First-principles data

When cadmium dolomite (MgCdC2O6) is calculated with HSEsol, the computed VBM–CBM gap is 5.6 eV. We ran PBE on rock-salt KF and found that its computed VBM–CBM gap is 6.0 eV. In the lab, it shows a band gap of 10.7 eV (rocksalt). When TiF2 (Fm-3m) is calculated with HSE06, the computed VBM–CBM gap is 2.8 eV. When 3C-SiC is calculated with PBE, the computed VBM–CBM gap is 1.4 eV. As measured, it has a band gap of 2.4 eV (3C, 300 K).